r2SCAN+rVV10 gives a bilayer of GaSe-type Ga2SSe (S-Ga-Ga-Se from the bottom) on ZrS2 with its upper layer shifted 5/6 of the cell's long diagonal from AbC CbbC stacking (sites lettered from the bottom, anions in capitals, strained to a common lattice, AbC AccA is at 1/3) (remark: not checked against measurements) an energy relative to AbC AccA stacking of 46.13 meV per unit cell, an interlayer spacing between the facing atomic planes of 3.438 Å and an electrostatic potential step (vacuum above minus below) of 307.2 mV.